Calculated properties

When the aqueous cleavage of the Si-O bond of Si(OH)3-OB(OH)2 (a cluster model of borosilicate glass) by OH⁻ (3 further explicit waters, etchant at 1 mol/L, associative path) is calculated with ωB97M-V/SMD//B3LYP-D4 (remark: this method missed its lab check), the largest free energy barrier at 25 °C measured from the reactants or any preceding minimum is 56.6 kJ/mol, the per-bond log10 TST rate (rate in s⁻¹) for 1 M etchant at T = 25 °C is 2.9 and the log k2 (Eyring, per bond, k2 in M⁻¹ s⁻¹, 25 °C, infinite dilution) is 7.6.

When substitutional gallium on the zirconium site (Ga_Zr) in ZrHfO₄ (space group P-1) (an ordered alloy) is calculated with r²SCAN with HSE06 band edges (remark: this method missed its lab check), the highest stable defect charge state is 1 e.

When the gas-phase reaction Al(CH3CH(CH2)CH3)Cl2 → AlCl2 + CH3CH(CH2)CH3 is calculated with a collision-limit estimate on ωB97M(2)//PBE0-D3(BJ) with Lindemann falloff (remark: not checked against measurements), the common logarithm of an upper bound to k in s⁻¹ at 300 °C, N₂ bath gas at 100 Pa is -11.4.

When gaseous Ga2(C6H14N3)2(Et)4 (from the crystal with space group P-1, 1 formula unit per primitive cell) is calculated with rev-vdW-DF2, the dipole moment μ is 0.00 D, the average Ga–C bond length is 2.025 Å and the average Ga–N bond length is 2.152 Å.